{"compound": "tetragonal STO", "space_group": "I4/mcm, tetragonal", "system": "Ru substituting for Ti, charge +1, spin 3/2, about C1 symmetry, nucleus: Sr with 12 O at 2.66 to 2.85 Å, 3.4 Å from the atom with the most spin, mean of 3 alike", "method": "HSE06", "remark": "some of the distortion may be the host's own; the isotropic part lacks core polarization", "⁸⁷Sr principal hyperfine coupling constant of smallest magnitude [MHz]": -0.33, "principal HFCC A(⁸⁷Sr), intermediate in magnitude [MHz]": -0.35, "⁸⁷Sr hyperfine principal component Azz (largest in magnitude) [MHz]": -0.70}